Computed values

- AlN(0001), with three F for every four top Al atoms, Al atom (bonded to 3 Cl, and to 2 F of the surface) of intact adsorbed AlCl3, coverage 1.00 per nm²: PBEsol ΔSCF on r²SCAN+rVV10 geometries (remark: its lab check passed, but had no case like this; the slab has an unscreened polarization field; partly dissociated, with a bond stretched by over 18%; the slab's own field lowers the top's lines by roughly 0.55 eV against the substrate's; at best metastable, as a reacted form is lower; a bond of the surface opens) Al 2p3/2 CLS relative to the substrate component 2.26 eV
- am-Al2O3 with a surface F concentration of 7.2 at./nm², Al atom (bonded to O and 2 C, and to F of the surface) of intact adsorbed AlMe2(OiPr), coverage 0.90 × 10¹⁴ cm⁻²: r²SCAN ΔSCF on r²SCAN+rVV10 geometries (remark: its lab check passed, but had no case like this; one small patch, and a learned potential made the glass; the surface is metastable, as it has a lower form; a bond of the surface opens) Al 2p3/2 CLS relative to the substrate component -1.32 eV, initial-state term of ΔEB(Al 2p3/2) relative to the substrate line -1.57 eV, final-state term of ΔEB(Al 2p3/2) relative to the substrate peak 0.25 eV
- pristine monoclinic HfO2(001), Al atom (bonded to 3 C, and to O of the surface) of intact adsorbed AlEt3, coverage 0.95 × 10¹⁴ cm⁻²: PBEsol ΔSCF on r²SCAN+rVV10 geometries (remark: not checked against measurements; the surface is metastable, as it has a lower form; at best metastable, as a reacted form is lower) binding-energy shift of the Al 2p3/2 photoelectron peak relative to the Al site with 3 Al–C bonds in the gas-phase AlEt3 precursor -0.91 eV
- Si(100)-(2×1) with every dimer capped by one OH and one H, the OH groups aligned on one side of the row, Al atom (bonded to C and 2 Cl, and to O of the surface) of intact adsorbed AlMeCl2, coverage 0.85 × 10¹⁴ cm⁻²: HSE06 ΔSCF on r²SCAN+rVV10 geometries (remark: not checked against measurements; the surface is metastable, as it has a lower form) core-level Al 2p3/2 binding-energy shift (relative to Al bonded to C and 2 Cl in gaseous AlMeCl2) -2.71 eV